Relaxed structures from a DFT study of these cases:
- an O vacancy with added 2 H near the interface of amorphous SiO2 on β-Ga2O3(-201)
- an O vacancy near the interface of amorphous SiO2 on β-Ga2O3(-201)

They can include metastable forms and reference structures, such as a clean host or a free molecule. Learned potentials proposed many of the starting structures, and made any amorphous part.

A periodic cell (Ga60H2O155Si33, charge +2), relaxed in r2SCAN:
250
Lattice="10.5862 0 0 0.3246 10.5813 0 0 0 27.0751" pbc="T T T"
Ga 4.094 6.838 0.3
Ga 7.992 0.607 0.367
Ga 10.259 2.903 0.636
Ga 1.755 4.774 0.692
O 9.777 1.121 0.848
O 3.505 5.178 0.871
O 5.816 7.182 0.908
O 8.049 9.408 0.898
O 1.415 3.046 1.146
O 8.969 6.549 1.061
O 2.067 0.344 1.23
Ga 6.374 8.849 1.298
O 10.761 8.898 1.272
O 6.947 1.645 1.428
O 3.034 8.005 1.393
O 4.112 2.396 1.488
O 6.291 4.492 1.476
O 5.136 10.121 1.529
O 9.077 3.862 1.603
O 0.838 5.974 1.723
Ga 4.552 4.104 2.223
Ga 0.144 0.093 2.278
Ga 5.314 1.225 2.334
Ga 7.438 3.248 2.307
Ga 6.577 6.123 2.339
Ga 9.03 8.468 2.27
Ga 2.469 2.107 2.411
Ga 1.474 7.56 2.426
Ga 3.518 9.62 2.404
Ga 9.69 5.47 2.54
O 7.192 8.013 2.982
O 0.783 1.529 3.338
O 1.7 9.325 3.336
O 9.518 10.064 3.276
O 2.978 3.684 3.43
O 5.077 5.693 3.411
O 10.034 7.298 3.429
O 3.481 0.754 3.461
O 5.779 2.886 3.466
O 7.953 5.331 3.466
O 6.342 0.127 3.669
O 8.508 2.303 3.696
O 4.512 8.567 3.703
O 10.694 4.407 3.783
O 2.296 6.567 3.827
Ga 8.023 0.616 4.165
Ga 10.217 2.696 4.194
Ga 1.834 4.837 4.227
Ga 6.183 9.057 4.247
Ga 4.032 6.891 4.261
Ga 1.536 9.429 5.214
Ga 3.405 0.948 5.288
Ga 5.587 3.09 5.261
Ga 7.775 5.219 5.295
Ga 9.938 7.319 5.283
O 5.071 1.432 5.913
O 7.26 3.568 5.918
O 9.443 5.67 5.949
O 1.011 7.798 5.905
O 3.193 9.867 5.883
O 0.037 0.039 6.016
O 6.59 6.412 6.05
O 8.729 8.504 6.023
O 7.871 0.717 6.069
O 2.256 2.147 6.098
O 10.075 2.819 6.091
O 4.438 4.273 6.084
O 1.672 4.935 6.115
O 3.849 7.05 6.122
O 6.012 9.171 6.091
Ga 0.676 1.57 7.049
Ga 9.387 10.041 7.021
Ga 6.093 0.362 7.107
Ga 8.289 2.458 7.085
Ga 2.887 3.697 7.085
Ga 10.504 4.552 7.113
Ga 5.053 5.798 7.086
Ga 2.082 6.684 7.09
Ga 7.202 7.922 7.089
Ga 4.231 8.809 7.103
O 9.474 1.209 8.107
O 3.286 5.437 8.132
O 5.454 7.561 8.104
O 2.694 8.213 8.148
O 7.601 9.674 8.096
O 4.852 10.362 8.143
O 6.768 1.864 8.222
O 1.097 3.32 8.164
O 8.95 3.939 8.213
O 0.542 6.082 8.167
O 1.642 0.512 8.323
O 10.374 8.979 8.304
O 3.902 2.671 8.376
O 6.072 4.753 8.372
O 8.218 6.843 8.37
Ga 3.331 0.996 8.842
Ga 9.935 7.283 8.822
Ga 1.497 9.402 8.839
Ga 7.77 5.146 8.906
Ga 5.588 3.078 8.959
Ga 9.329 1.317 9.932
Ga 5.297 7.657 9.933
Ga 7.425 9.805 9.927
Ga 0.949 3.422 10.015
Ga 3.15 5.535 9.967
O 6.979 8.113 10.512
O 9.111 10.245 10.504
O 0.37 1.791 10.626
O 2.615 3.909 10.641
O 4.825 5.997 10.557
O 3.098 1.191 10.686
O 9.821 7.323 10.715
O 4.245 8.899 10.743
O 1.315 9.451 10.701
O 5.586 3.239 10.844
O 7.642 5.194 10.827
O 2.044 6.787 10.757
O 5.994 0.292 10.926
O 10.351 4.577 10.924
O 8.286 2.26 11.306
Ga 8.026 7.006 11.591
Ga 10.22 9.152 11.632
Ga 4.219 0.014 11.667
Ga 0.527 6.163 11.666
Ga 2.671 8.391 11.706
Ga 5.771 4.929 11.836
Ga 1.448 0.718 11.901
Ga 6.402 1.866 11.985
Ga 3.532 2.862 12.015
Ga 8.796 4.094 11.965
O 8.659 8.565 12.599
O 2.992 10.038 12.647
O 10.371 0.14 12.685
O 4.719 1.559 12.748
O 6.438 6.513 12.736
O 0.731 7.858 12.828
O 1.933 2.307 12.923
O 4.218 4.452 12.879
Ga 9.113 1.386 12.958
O 1.423 5.147 13.004
O 9.006 5.914 12.958
O 3.618 7.312 12.998
O 6.963 3.688 13.188
O 7.44 0.722 13.388
O 9.687 3.084 13.361
H 5.844 9.251 13.412
Ga 7.494 9.519 13.539
Ga 3.072 5.69 13.631
Ga 5.301 7.604 13.641
Ga 0.848 3.531 13.748
Si 8.553 6.463 14.452
Si 0.644 7.865 14.464
O 7.542 7.85 14.765
Si 7.002 3.834 14.851
O 1.764 6.835 15.035
O 0.925 9.359 14.951
O 9.893 7.138 15.062
O 7.845 5.214 15.197
O 0.773 4.203 15.449
O 4.909 7.276 15.356
O 7.686 2.511 15.498
O 5.53 3.959 15.534
O 9.292 0.366 15.596
O 3.194 5.149 15.681
H 7.238 7.968 15.718
Si 1.555 5.488 15.979
Si 0.52 10.416 16.109
O 1.182 1.111 16.314
Si 8.142 1.24 16.385
O 3.247 2.771 16.421
Si 4.205 4.062 16.442
O 6.888 0.304 16.843
Si 4.851 8.028 16.752
O 3.929 9.37 16.811
O 6.435 8.462 17.045
Si 2.146 1.983 17.318
O 0.988 5.972 17.376
O 0.512 9.508 17.431
O 8.924 1.696 17.703
O 4.499 4.546 17.959
O 4.278 7.112 17.951
Si 6.801 9.77 17.985
O 3.086 1.046 18.217
O 8.111 4.124 18.158
O 1.311 2.925 18.334
Si 3.831 10.092 18.288
O 9.155 6.412 18.668
Si 4.895 5.891 18.82
O 6.496 6.125 18.761
Si 10.776 6.264 18.769
O 5.399 10.04 18.789
Si 8.45 2.71 18.861
Si 1.004 9.191 18.949
O 8.042 9.485 18.974
Si 7.916 5.446 19.085
O 2.602 9.418 19.112
O 0.759 7.648 19.323
O 7.066 2.176 19.519
Si 0.626 3.421 19.739
O 0.545 5.035 19.728
O 10.569 10.103 19.825
O 9.715 2.811 19.852
O 4.322 5.925 20.321
Si 9.023 9.784 20.262
O 7.896 4.961 20.62
Si 6.923 1.548 21.026
O 8.082 0.438 21.069
O 1.417 3.03 21.061
O 5.465 0.885 21.232
O 9.115 8.547 21.295
O 3.299 10.296 21.716
Si 4.39 5.599 21.939
O 7.32 2.727 22.048
Si 7.295 4.347 22.01
O 5.733 4.724 22.142
Si 4.136 0.813 22.164
O 3.554 2.3 22.214
O 3.024 4.801 22.311
Si 2.342 3.337 22.353
O 0.88 8.802 22.539
Si 9.82 8.66 22.766
Si 2.16 9.788 22.827
O 4.508 6.881 22.921
O 8.265 4.921 23.155
O 1.192 0.596 23.314
O 9.265 10.016 23.481
O 9.307 7.351 23.57
O 4.597 0.473 23.671
O 1.46 3.112 23.719
O 3.068 9.194 24.02
Si 8.258 6.221 24.122
O 6.719 6.63 24.243
Si 0.91 1.739 24.397
Si 5.208 7.168 24.394
O 9.913 1.615 24.734
O 5.513 8.742 24.711
Si 4.408 9.891 24.653
Si 8.988 0.252 24.879
O 8.708 5.803 25.602
O 4.263 6.637 25.58
O 7.668 0.728 25.653
O 1.644 1.45 25.831
O 9.923 9.706 25.898
O 4.071 10.506 26.116
O 0.232 7.233 26.317
O 1.802 9.385 26.337
Si 2.249 0.188 26.666
O 10.701 4.641 26.72
Si 0.367 8.789 26.689
Si 9.775 6.049 26.761

A periodic cell (Ga60H2O155Si33), relaxed in r2SCAN:
250
Lattice="10.5862 0 0 0.3246 10.5813 0 0 0 27.0751" pbc="T T T"
Ga 4.098 6.845 0.308
Ga 7.993 0.604 0.379
Ga 10.258 2.904 0.646
Ga 1.76 4.772 0.698
O 9.78 1.121 0.846
O 3.512 5.174 0.852
O 5.821 7.184 0.908
O 8.046 9.404 0.896
O 1.42 3.038 1.13
O 8.972 6.561 1.063
O 2.067 0.339 1.229
Ga 6.375 8.849 1.333
O 10.768 8.896 1.269
O 6.934 1.65 1.412
O 3.033 8.009 1.384
O 4.109 2.386 1.48
O 6.286 4.486 1.464
O 5.13 10.118 1.527
O 9.061 3.879 1.571
O 0.831 5.99 1.691
Ga 4.552 4.095 2.223
Ga 0.151 0.085 2.281
Ga 5.311 1.219 2.344
Ga 7.436 3.246 2.305
Ga 6.575 6.115 2.336
Ga 9.035 8.46 2.268
Ga 2.47 2.1 2.413
Ga 1.479 7.555 2.436
Ga 3.525 9.611 2.425
Ga 9.687 5.474 2.546
O 7.201 8.004 2.982
O 0.788 1.527 3.32
O 1.71 9.318 3.334
O 9.522 10.057 3.259
O 2.976 3.684 3.409
O 5.077 5.683 3.402
O 10.043 7.294 3.422
O 3.485 0.746 3.464
O 5.773 2.877 3.458
O 7.947 5.323 3.452
O 6.359 0.1 3.638
O 8.525 2.282 3.646
O 10.715 4.386 3.727
O 4.539 8.54 3.685
O 2.32 6.544 3.796
Ga 8.029 0.607 4.163
Ga 10.221 2.689 4.19
Ga 1.839 4.827 4.236
Ga 4.045 6.877 4.283
Ga 6.199 9.043 4.271
Ga 1.537 9.42 5.227
Ga 3.407 0.929 5.307
Ga 5.575 3.086 5.264
Ga 7.754 5.237 5.295
Ga 9.928 7.326 5.29
O 5.084 1.411 5.882
O 7.266 3.56 5.854
O 9.448 5.654 5.884
O 1.02 7.775 5.867
O 3.208 9.835 5.857
O 0.036 0.035 5.989
O 7.875 0.718 6.037
O 6.564 6.427 6.029
O 8.715 8.514 5.993
O 2.248 2.138 6.074
O 10.081 2.817 6.057
O 4.421 4.264 6.076
O 1.66 4.925 6.096
O 3.838 7.038 6.126
O 6.01 9.164 6.094
Ga 8.285 2.466 7.048
Ga 9.383 10.038 7.028
Ga 6.092 0.357 7.118
Ga 0.677 1.559 7.053
Ga 2.874 3.675 7.101
Ga 10.488 4.557 7.098
Ga 5.04 5.793 7.114
Ga 2.061 6.676 7.099
Ga 7.192 7.927 7.118
Ga 4.221 8.793 7.134
O 9.487 1.215 8.042
O 1.092 3.321 8.131
O 3.248 5.407 8.11
O 0.512 6.091 8.133
O 5.438 7.553 8.123
O 2.669 8.205 8.143
O 7.621 9.688 8.078
O 4.839 10.352 8.111
O 6.77 1.878 8.161
O 8.938 3.949 8.151
O 1.663 0.485 8.307
O 6.089 4.713 8.313
O 8.242 6.819 8.297
O 10.398 8.963 8.277
O 3.899 2.618 8.375
Ga 3.343 0.948 8.913
Ga 7.768 5.149 8.915
Ga 9.921 7.288 8.867
Ga 1.493 9.396 8.894
Ga 5.587 3.058 8.961
Ga 9.306 1.388 9.863
Ga 7.448 9.846 9.949
Ga 0.931 3.458 9.993
Ga 3.095 5.501 9.958
Ga 5.295 7.644 9.999
O 4.778 5.947 10.436
O 7.003 8.139 10.409
O 9.158 10.29 10.427
O 0.39 1.796 10.516
O 2.622 3.844 10.601
O 5.917 0.406 10.695
O 1.978 6.754 10.721
O 9.804 7.373 10.725
O 4.173 8.901 10.739
O 3.083 1.031 10.751
O 5.549 3.232 10.825
O 10.353 4.628 10.849
O 7.624 5.223 10.771
O 1.351 9.46 10.762
O 8.324 2.408 11.096
Ga 0.449 6.189 11.701
Ga 7.95 7.15 11.721
Ga 2.655 8.268 11.715
Ga 10.136 9.197 11.701
Ga 4.701 10.483 11.745
Ga 1.41 0.744 11.777
Ga 5.739 4.931 11.787
Ga 6.406 1.869 11.944
Ga 8.769 4.165 11.897
Ga 3.532 2.828 12.029
O 6.271 6.573 12.454
O 8.599 8.69 12.628
O 10.4 0.205 12.659
O 4.704 1.52 12.73
Ga 9.1 1.454 12.805
O 4.191 4.429 12.849
O 0.725 7.865 12.847
O 2.936 10.02 12.751
O 1.917 2.279 12.893
O 8.989 5.903 12.917
O 1.434 5.155 12.978
O 3.65 7.317 12.992
O 7.456 0.858 13.075
O 6.937 3.716 13.141
H 5.555 9.249 13.092
O 9.699 3.13 13.252
Ga 3.101 5.722 13.604
Ga 0.84 3.542 13.7
Ga 5.511 7.703 13.729
H 2.892 10.006 13.716
Ga 7.746 9.62 14.221
Si 8.464 6.372 14.464
Si 0.562 7.846 14.484
O 7.255 7.389 14.579
Si 7.036 3.754 14.808
O 1.677 6.805 15.048
O 9.78 7.18 15.042
O 0.952 9.341 14.972
O 8.061 4.964 15.188
O 4.685 7.446 15.343
O 7.599 2.368 15.439
O 0.807 4.142 15.433
O 5.566 3.988 15.512
O 9.378 0.396 15.706
O 3.197 5.143 15.678
Si 1.55 5.449 15.966
Si 0.577 10.405 16.15
O 1.296 1.063 16.351
Si 8.12 1.189 16.409
Si 4.248 4.088 16.427
O 3.316 2.77 16.475
Si 4.82 8.107 16.765
O 3.891 9.459 16.92
O 6.881 0.386 17.086
O 6.357 8.505 17.151
Si 2.201 1.99 17.358
O 0.971 5.908 17.376
O 0.579 9.485 17.465
O 8.929 1.788 17.675
O 4.551 4.588 17.945
O 4.238 7.149 17.962
Si 6.757 9.759 18.082
O 8.062 4.172 18.192
O 1.313 2.945 18.328
O 3.091 1.099 18.354
Si 3.834 10.136 18.405
O 9.177 6.427 18.709
Si 8.442 2.749 18.85
Si 4.895 5.946 18.804
O 6.494 6.198 18.825
Si 0.208 6.254 18.77
O 5.38 10.069 18.942
Si 1.027 9.178 18.988
Si 7.907 5.498 19.108
O 8 9.425 19.076
O 2.6 9.457 19.231
O 0.806 7.625 19.333
O 7.087 2.2 19.562
Si 0.63 3.432 19.731
O 9.711 2.848 19.849
O 0.572 5.044 19.757
O 10.558 10.07 19.851
O 4.319 5.929 20.32
Si 9.014 9.766 20.297
O 7.908 5.009 20.651
O 8.117 0.444 21.111
Si 6.97 1.565 21.056
O 1.417 3.024 21.061
O 5.514 0.908 21.305
O 9.123 8.538 21.347
O 3.34 10.308 21.75
Si 4.4 5.604 21.925
Si 7.312 4.369 22.02
O 7.362 2.749 22.082
Si 4.165 0.838 22.192
O 3.566 2.318 22.216
O 5.741 4.728 22.156
Si 2.346 3.347 22.341
O 3.031 4.811 22.313
O 0.907 8.802 22.563
Si 9.846 8.664 22.797
Si 2.183 9.798 22.836
O 4.52 6.884 22.919
O 8.276 4.937 23.176
O 1.199 0.604 23.309
O 9.299 10.027 23.505
O 9.335 7.363 23.619
O 4.587 0.52 23.72
O 1.474 3.119 23.719
O 3.081 9.206 24.037
Si 8.273 6.232 24.145
O 6.732 6.646 24.255
Si 0.935 1.744 24.4
Si 5.22 7.183 24.386
O 5.535 8.761 24.678
Si 4.421 9.902 24.666
O 9.943 1.622 24.759
Si 9.008 0.265 24.898
O 8.707 5.803 25.625
O 4.276 6.67 25.58
O 7.684 0.746 25.658
O 1.69 1.445 25.819
O 9.923 9.712 25.919
O 4.089 10.478 26.143
O 0.234 7.238 26.308
O 1.802 9.389 26.327
Si 2.263 0.179 26.674
O 10.712 4.642 26.713
Si 0.373 8.789 26.694
Si 9.789 6.05 26.774

A periodic cell (Ga60H2O155Si33), relaxed in r2SCAN:
250
Lattice="10.5862 0 0 0.3246 10.5813 0 0 0 27.0751" pbc="T T T"
Ga 4.092 6.865 0.308
Ga 7.988 0.624 0.378
Ga 10.255 2.921 0.655
Ga 1.754 4.79 0.704
O 9.777 1.137 0.845
O 3.506 5.194 0.85
O 5.816 7.207 0.903
O 8.04 9.425 0.895
O 1.42 3.053 1.127
O 8.96 6.574 1.066
O 2.064 0.351 1.224
Ga 6.367 8.871 1.333
O 10.759 8.91 1.272
O 6.931 1.672 1.41
O 3.025 8.027 1.385
O 4.105 2.409 1.48
O 6.284 4.508 1.461
O 5.125 10.142 1.528
O 9.059 3.896 1.579
O 0.821 6.01 1.692
Ga 4.549 4.118 2.223
Ga 0.144 0.104 2.286
Ga 5.307 1.242 2.344
Ga 7.431 3.268 2.309
Ga 6.573 6.136 2.332
Ga 9.026 8.481 2.271
Ga 2.466 2.122 2.415
Ga 1.471 7.574 2.438
Ga 3.517 9.634 2.425
Ga 9.681 5.493 2.554
O 7.193 8.024 2.979
O 0.779 1.55 3.321
O 1.698 9.341 3.331
O 9.513 10.079 3.261
O 2.969 3.707 3.41
O 5.069 5.707 3.393
O 10.031 7.313 3.425
O 3.477 0.771 3.461
O 5.769 2.902 3.457
O 7.94 5.34 3.455
O 6.354 0.122 3.635
O 8.52 2.302 3.653
O 10.71 4.406 3.736
O 4.532 8.562 3.679
O 2.311 6.561 3.795
Ga 8.021 0.629 4.171
Ga 10.213 2.71 4.203
Ga 1.833 4.846 4.247
Ga 4.037 6.899 4.276
Ga 6.19 9.067 4.267
Ga 1.519 9.448 5.224
Ga 3.393 0.962 5.304
Ga 5.565 3.113 5.263
Ga 7.748 5.256 5.299
Ga 9.913 7.349 5.293
O 3.192 9.866 5.841
O 5.073 1.439 5.871
O 7.253 3.583 5.861
O 9.437 5.678 5.894
O 1.005 7.801 5.858
O 0.016 0.064 5.986
O 7.859 0.742 6.046
O 6.556 6.449 6.021
O 8.694 8.539 5.987
O 2.232 2.173 6.069
O 10.063 2.846 6.072
O 4.409 4.297 6.066
O 1.649 4.953 6.109
O 3.827 7.065 6.116
O 5.998 9.191 6.087
Ga 9.36 10.064 7.026
Ga 6.076 0.388 7.119
Ga 0.663 1.589 7.053
Ga 8.266 2.497 7.07
Ga 2.864 3.71 7.103
Ga 10.47 4.586 7.125
Ga 5.03 5.821 7.102
Ga 2.046 6.706 7.1
Ga 7.177 7.953 7.109
Ga 4.203 8.825 7.118
O 9.472 1.237 8.055
O 1.078 3.341 8.146
O 3.253 5.45 8.117
O 0.492 6.129 8.137
O 5.43 7.577 8.101
O 2.645 8.242 8.111
O 7.592 9.708 8.09
O 4.818 10.39 8.084
O 6.747 1.909 8.165
O 8.91 3.987 8.168
O 1.646 0.513 8.297
O 6.069 4.753 8.327
O 8.212 6.852 8.315
O 10.363 8.986 8.261
O 3.894 2.659 8.352
Ga 3.33 0.988 8.893
Ga 7.741 5.186 8.942
Ga 9.894 7.32 8.874
Ga 1.464 9.422 8.87
Ga 5.57 3.093 8.97
Ga 9.328 1.368 9.879
Ga 0.946 3.443 10.017
Ga 3.12 5.556 9.967
Ga 5.278 7.685 9.959
Ga 7.404 9.86 9.964
O 4.806 5.997 10.497
O 6.973 8.149 10.466
O 9.112 10.298 10.463
O 0.386 1.795 10.58
O 2.621 3.909 10.607
O 4.146 8.945 10.61
O 5.876 0.418 10.711
O 3.087 1.177 10.708
O 1.987 6.81 10.695
O 9.76 7.371 10.74
O 1.243 9.456 10.71
O 5.549 3.278 10.833
O 10.34 4.641 10.822
O 7.601 5.26 10.817
O 8.318 2.413 11.098
Ga 0.472 6.212 11.637
Ga 2.633 8.413 11.67
Ga 10.117 9.199 11.721
Ga 4.57 10.542 11.731
Ga 5.751 4.971 11.848
Ga 7.936 7.159 11.768
Ga 1.448 0.718 11.886
Ga 6.377 1.876 11.929
Ga 8.785 4.166 11.877
Ga 3.534 2.85 11.999
O 2.951 10.033 12.636
O 10.381 0.192 12.697
O 4.704 1.561 12.734
O 6.325 6.58 12.658
O 8.587 8.677 12.692
Ga 9.117 1.471 12.756
O 0.703 7.838 12.84
O 1.929 2.316 12.896
O 4.183 4.459 12.871
O 1.391 5.158 12.936
O 3.604 7.329 12.89
O 7.472 0.848 13.042
O 8.968 5.874 12.954
H 5.549 9.284 12.987
O 9.701 3.136 13.247
O 6.925 3.679 13.163
Ga 3.046 5.748 13.523
Ga 5.29 7.821 13.575
Ga 0.845 3.547 13.697
Ga 7.611 9.755 14.082
Si 8.631 6.176 14.547
Si 0.645 7.777 14.47
Si 7.057 3.653 14.821
O 7.393 7.164 14.892
O 1.82 6.747 14.986
O 0.946 9.256 15.004
O 9.934 7.001 15.088
O 8.197 4.762 15.212
O 4.763 7.461 15.274
O 7.585 2.237 15.415
O 0.87 4.147 15.428
O 5.625 3.933 15.577
O 9.345 0.258 15.738
H 7.379 7.628 15.745
O 3.269 5.107 15.807
Si 1.644 5.427 15.983
Si 0.585 10.333 16.156
O 1.271 1.019 16.357
Si 8.127 1.108 16.426
O 3.362 2.689 16.498
Si 4.294 4.011 16.485
Si 4.827 8.058 16.728
O 3.902 9.391 16.931
O 6.886 0.316 17.111
O 6.389 8.438 17.128
Si 2.214 1.921 17.35
O 1.013 5.949 17.353
O 0.612 9.436 17.491
O 8.936 1.751 17.663
O 4.277 7.048 17.888
O 4.617 4.484 18.014
Si 6.77 9.69 18.1
O 8.08 4.135 18.191
O 1.341 2.896 18.319
O 3.079 1.014 18.361
Si 3.837 10.058 18.418
Si 0.225 6.228 18.746
O 9.191 6.396 18.666
Si 8.455 2.71 18.843
Si 4.929 5.888 18.801
O 6.525 6.172 18.825
O 5.387 9.97 18.949
Si 1.04 9.129 19.014
Si 7.936 5.463 19.105
O 8.016 9.355 19.086
O 2.622 9.369 19.258
O 0.796 7.583 19.373
O 7.097 2.167 19.553
Si 0.645 3.387 19.71
O 0.573 4.998 19.708
O 9.729 2.797 19.836
O 10.571 10.034 19.865
O 4.339 5.94 20.309
Si 9.026 9.728 20.307
O 7.947 4.984 20.649
O 8.12 0.414 21.099
Si 6.976 1.541 21.051
O 1.424 3.009 21.053
O 5.522 0.879 21.3
O 9.126 8.51 21.365
O 3.344 10.293 21.748
Si 4.414 5.598 21.913
Si 7.329 4.352 22.015
O 7.369 2.731 22.071
O 5.759 4.723 22.132
Si 4.169 0.823 22.186
O 3.58 2.308 22.188
Si 2.361 3.335 22.326
O 3.046 4.799 22.29
O 0.908 8.79 22.575
Si 9.848 8.65 22.815
Si 2.186 9.787 22.838
O 4.526 6.872 22.915
O 8.279 4.924 23.181
O 1.206 0.597 23.301
O 9.3 10.02 23.508
O 9.335 7.351 23.637
O 4.579 0.522 23.72
O 1.494 3.11 23.706
O 3.084 9.196 24.038
Si 8.27 6.218 24.154
O 6.729 6.63 24.255
Si 0.945 1.74 24.391
Si 5.221 7.18 24.383
O 9.951 1.624 24.743
O 5.544 8.761 24.658
Si 4.424 9.896 24.665
Si 9.01 0.273 24.896
O 8.697 5.792 25.635
O 4.271 6.685 25.579
O 7.688 0.764 25.653
O 1.699 1.442 25.809
O 9.92 9.725 25.923
O 4.091 10.465 26.144
O 10.804 7.249 26.309
O 1.797 9.391 26.326
Si 2.264 0.178 26.672
O 10.708 4.654 26.718
Si 0.366 8.798 26.698
Si 9.779 6.058 26.783
